Task: estimate the r²SCAN result for TiCoAl [Cmcm].
Answer: lattice parameter a 3.880 angstrom, cell length b 10.38 angstrom, lattice parameter c 4.010 angstrom, mass density 5.502 g cm⁻³, mean distance to the closest neighbouring atom 2.455 angstrom and minimum nearest-neighbour distance 2.440 angstrom

Q: What does r²SCAN give for a neutral H interstitial in PdGaO2 [P63/mmc] (cell size N_atoms = 32)?
A: The maximum host-atom displacement is 0.058 angstrom.

Q: What does r2SCAN+rVV10 give for WMo3S6Te2 [Pm]?
A: The lattice parameter a is 5.614 angstrom, the cell length b is 3.266 angstrom and the lattice parameter c is 13.16 angstrom.

Task: estimate the GGA-PBEsol result for the (110) surface of IrIn2 [Fm-3m] (4.5 Å film).
Answer: electronic DOS in a window of about ±0.2 eV centered on the Fermi energy 0.599 states/eV per atom

Q: What does r²SCAN give for the (11-20) surface of MgPbSnSe3 [P3m1] (4.1 Å film)?
A: The calculated band gap is 2.24 eV.

Task: estimate the HISS result for NbW3Co8 [P-4m2].
Answer: electronic DOS in a window of about ±0.4 eV centered on the Fermi energy 0.462 states/eV per atom, DOS spin polarization near EF 11.64 % and maximum atom-resolved spin moment 2.056 μ_B

Q: What does PET-OMat-S (machine-learned potential) give for a neutral Ni monovacancy (site 4 of 4) in Hf2Ni9Al [P4/mmm] (supercell size: 48 atoms, reference: pure elements)?
A: The E_f is 1.68 eV.

Task: estimate the LDA result for the (110) facet of Hf2MoPd [Fm-3m] (film thickness 6.9 Å).
Answer: vacuum work function 4.54 eV